{"compound": "amorphous InGaZnO4 of low density (5.24 g/cm³)", "system": "96 O atoms, defect-free, quenched sample 2", "method": "r²SCAN with semicore states", "remark": "such values missed their lab check; a learned potential made the glass", "mean size of the quadrupole coupling C_Q of ¹⁷O (over all) [MHz]": 3.86, "mean size of the quadrupole coupling C_Q of ¹⁷O (over the 55 bonded to 3 metals) [MHz]": 4.69, "mean size of the quadrupole coupling C_Q of ¹⁷O (over the 41 bonded to 4 metals) [MHz]": 2.74}